Calculated properties

Within r2SCAN+U, As1 Li1 Mn1 O5 [P-1, #2] is found to have a mean force-constant self-term for Li of 45 N/m, a mean force-constant self-term for Mn of 449 N/m, a mean force-constant self-term for As of 731 N/m and a mean force-constant self-term for O of 270 N/m.

Ba1 Mg1 P2 Sr1 [Cmc21, #36] was studied in r2SCAN+rVV10, where its mean force-constant self-term for Ba equals 65 N/m, its mean force-constant self-term for Sr equals 88 N/m, its mean force-constant self-term for Mg equals 87 N/m and its mean force-constant self-term for P equals 92 N/m.

Within r2SCAN+rVV10, Ag2 Cd1 S1 Si1 Te3 [Cm, #8] is found to have a mean force-constant self-term for Ag of 53 N/m, a mean force-constant self-term for Cd of 68 N/m, a mean force-constant self-term for Si of 197 N/m, a mean force-constant self-term for Te of 118 N/m and a mean force-constant self-term for S of 137 N/m.

Within r²SCAN, gamma-Y2Si2O7 [P21/c] is found to have a mean force-constant self-term for Y of 246 N/m, a mean force-constant self-term for Si of 726 N/m and a mean force-constant self-term for O of 300 N/m.

Cr1 Hf1 O6 Ta1 [P42nm, #102] was studied in r2SCAN+U, where its mean force-constant self-term for Cr equals 324 N/m, its mean force-constant self-term for Hf equals 345 N/m, its mean force-constant self-term for Ta equals 456 N/m and its mean force-constant self-term for O equals 231 N/m.

Within r2SCAN+rVV10, antifluorite Rb2Te is found to have a mean force-constant self-term for Rb of 24 N/m and a mean force-constant self-term for Te of 39 N/m.

Cd1 Hg2 S1 Se2 [Cmc21, #36] was studied in r2SCAN+rVV10, where its mean force-constant self-term for Hg equals 67 N/m, its mean force-constant self-term for Cd equals 90 N/m, its mean force-constant self-term for Se equals 112 N/m and its mean force-constant self-term for S equals 117 N/m.

Within r²SCAN, Hf1 O4 Sr2 [P42/ncm, #138] is found to have a mean force-constant self-term for Sr of 114 N/m, a mean force-constant self-term for Hf of 397 N/m and a mean force-constant self-term for O of 163 N/m.

Hg4 N6 O19 Pb2 [Fd-3m, #227] was studied in r²SCAN, where its mean force-constant self-term for Pb equals 54 N/m, its mean force-constant self-term for Hg equals 163 N/m, its mean force-constant self-term for N equals 902 N/m and its mean force-constant self-term for O equals 356 N/m.

Within r2SCAN+U, As2 Ba1 Co2 O8 [R-3, #148] is found to have a mean force-constant self-term for Ba of 57 N/m, a mean force-constant self-term for Co of 186 N/m, a mean force-constant self-term for As of 764 N/m and a mean force-constant self-term for O of 248 N/m.

Sr(OH)2 [Pnma] was studied in r²SCAN, where its mean force-constant self-term for Sr equals 128 N/m, its mean force-constant self-term for O equals 324 N/m and its mean force-constant self-term for H equals 273 N/m.

Within r²SCAN, Li2MgBr4 [Cmmm] is found to have a mean force-constant self-term for Li of 18 N/m, a mean force-constant self-term for Mg of 76 N/m and a mean force-constant self-term for Br of 54 N/m.

Ce1 O4 Sr2 [Pbam, #55] was studied in r²SCAN, where its mean force-constant self-term for Sr equals 128 N/m, its mean force-constant self-term for Ce equals 304 N/m and its mean force-constant self-term for O equals 116 N/m.

Al2 Ge1 O7 Sr2 [P21, #4] was studied in r²SCAN, where its mean force-constant self-term for Sr equals 115 N/m, its mean force-constant self-term for Al equals 457 N/m, its mean force-constant self-term for Ge equals 613 N/m and its mean force-constant self-term for O equals 259 N/m.

Within r²SCAN, cubic K2SiF6 [Fm-3m] is found to have a mean force-constant self-term for K of 37 N/m, a mean force-constant self-term for Si of 653 N/m and a mean force-constant self-term for F of 177 N/m.

Ruddlesden-Popper Ba2ZrO4 [I4/mmm, #139] was studied in r²SCAN, where its mean force-constant self-term for Ba equals 98 N/m, its mean force-constant self-term for Zr equals 347 N/m and its mean force-constant self-term for O equals 133 N/m.

Within r2SCAN+U, Al2 Mg1 O6 V1 [P1, #1] is found to have a mean force-constant self-term for Mg of 194 N/m, a mean force-constant self-term for Al of 298 N/m, a mean force-constant self-term for V of 437 N/m and a mean force-constant self-term for O of 259 N/m.

Cl7 K2 Nb3 O5 [C2/c, #15] was studied in r²SCAN, where its mean force-constant self-term for K equals 14 N/m, its mean force-constant self-term for Nb equals 469 N/m, its mean force-constant self-term for O equals 231 N/m and its mean force-constant self-term for Cl equals 74 N/m.

Ga1 H4 K1 [Pnma, #62] was studied in r²SCAN, where its mean force-constant self-term for K equals 25 N/m, its mean force-constant self-term for Ga equals 281 N/m and its mean force-constant self-term for H equals 83 N/m.

Within r²SCAN, O3 Rb2 Ti1 [Cmce, #64] is found to have a mean force-constant self-term for Rb of 39 N/m, a mean force-constant self-term for Ti of 586 N/m and a mean force-constant self-term for O of 189 N/m.

Bi1 I1 Mn1 Se2 [C2/m, #12] was studied in r2SCAN+rVV10, where its mean force-constant self-term for Bi equals 97 N/m, its mean force-constant self-term for Mn equals 57 N/m, its mean force-constant self-term for Se equals 94 N/m and its mean force-constant self-term for I equals 55 N/m.

Within r²SCAN, B3 H4 N1 O5 [C2/c, #15] is found to have a mean force-constant self-term for N of 1024 N/m, a mean force-constant self-term for H of 256 N/m, a mean force-constant self-term for B of 568 N/m and a mean force-constant self-term for O of 439 N/m.

Within r2SCAN+rVV10, Ca1 Se4 Sn1 Sr2 [P2/m, #10] is found to have a mean force-constant self-term for Sr of 80 N/m, a mean force-constant self-term for Ca of 68 N/m, a mean force-constant self-term for Sn of 51 N/m and a mean force-constant self-term for Se of 70 N/m.

Within r²SCAN, Sr2ZnPN [P21/m] is found to have a mean force-constant self-term for Sr of 92 N/m, a mean force-constant self-term for Zn of 145 N/m, a mean force-constant self-term for P of 101 N/m and a mean force-constant self-term for N of 141 N/m.

Within r2SCAN+rVV10, Sb1 Se3 Si1 [R-3, #148] is found to have a mean force-constant self-term for Sb of 85 N/m, a mean force-constant self-term for Si of 246 N/m and a mean force-constant self-term for Se of 102 N/m.

Mo1 O8 Rb1 S2 [P-3, #147] was studied in r2SCAN+U, where its mean force-constant self-term for Rb equals 29 N/m, its mean force-constant self-term for Mo equals 376 N/m, its mean force-constant self-term for S equals 1233 N/m and its mean force-constant self-term for O equals 370 N/m.

Ir1 Na4 O4 [I4/m, #87] was studied in r²SCAN, where its mean force-constant self-term for Na equals 64 N/m, its mean force-constant self-term for Ir equals 518 N/m and its mean force-constant self-term for O equals 188 N/m.

Within r2SCAN+U, Bi2 Co1 Mn1 O6 [C2/c, #15] is found to have a mean force-constant self-term for Bi of 176 N/m, a mean force-constant self-term for Co of 162 N/m, a mean force-constant self-term for Mn of 419 N/m and a mean force-constant self-term for O of 163 N/m.

zinc-blende HgSe [F-43m] was studied in r2SCAN+rVV10, where its mean force-constant self-term for Hg equals 65 N/m and its mean force-constant self-term for Se equals 108 N/m.

Lu2O3 [R-3c] was studied in r²SCAN, where its mean force-constant self-term for Lu equals 255 N/m and its mean force-constant self-term for O equals 175 N/m.

Within r2SCAN+U, clinopyroxene NaCrGe2O6 is found to have a mean force-constant self-term for Na of 52 N/m, a mean force-constant self-term for Cr of 344 N/m, a mean force-constant self-term for Ge of 591 N/m and a mean force-constant self-term for O of 279 N/m.

LaYZn2As2O2 [P4mm] was studied in r²SCAN, where its mean force-constant self-term for La equals 183 N/m, its mean force-constant self-term for Y equals 167 N/m, its mean force-constant self-term for Zn equals 78 N/m, its mean force-constant self-term for As equals 114 N/m and its mean force-constant self-term for O equals 152 N/m.